{"compound": "MoSi2-type PdTi2", "system": "Si incorporated on the Ti sublattice, substituted fraction x = 1/18", "method": "DFT (PBEsol)", "substitution energy [eV]": -0.7}
{"compound": "ZnBaP2O7", "space_group": "P-1, #2", "system": "Sb incorporated on the Zn sublattice, substituted fraction x = 1/4", "method": "optPBE-vdW", "remark": "doubtful: it includes the strain energy of another functional's geometry", "substitution energy [eV]": 3.0}